Computed values

HSE06 hybrid DFT gives Fe incorporated on the Hf sublattice in HfSiO₄ (I4₁/amd) (charge -1, spin 5/2, about D2d symmetry, nucleus: Fe with 8 O at 2.07 to 2.32 Å, part of the defect and with the most spin) (remark: transition-metal guests' couplings missed their lab check; the orbital term is left out, and may be large) a ⁵⁷Fe hyperfine coupling constant A1 (principal values A1, A2, A3 in order of increasing magnitude) of -22.0 MHz, a ⁵⁷Fe principal HFCC (middle of the three by magnitude) of -22.0 MHz, a ⁵⁷Fe hyperfine A-tensor principal value (largest in magnitude) of -22.5 MHz and a core-electron contribution to the iron-57 contact hyperfine constant of -30.9 MHz.